Computed values

We ran PBEsol on the (010) surface of SrPb4Se5 (space group #71) (6.1 Å thick film) and found that its surface energy per unit area is 0.23 J m-2. We ran r2SCAN+D3(BJ) on the (111) surface of Hf6In2S (space group Fm-3m) (21.0 Å film) and found that its surface energy per unit area is 2.29 J m-2. When the (001) surface of Al2VO5 (space group Cmcm) (14.3 Å film) is calculated with r²SCAN, the surface energy per unit area is 1.06 J m-2. When the (010) surface of ScNiGe (space group #62) (4.0 Å thick film) is calculated with LDA (remark: doubtful: it includes the strain energy of another functional's geometry), the surface energy per unit area is 2.09 J m-2.